Computed values

Calculations on an O atom (bonded to 3 In; 3.21 Å from the defect) at an O vacancy holding one H (charge -1; as H on metal; the missing O was bonded to 1 In and 3 Ga; nearest metals Ga at 2.0 Å, Ga at 2.2 Å, Ga at 2.5 Å, In at 2.5 Å and In at 2.9 Å) in InGaZnO₄ in the amorphous phase with HSE06 on r2SCAN geometries (remark: such values missed their lab check; a learned potential made the glass; metals trap two of the electrons, and in HSE06 such forms are almost never as stable as charge +1) yield a quadrupole coupling C_Q of ¹⁷O of 6.21 MHz.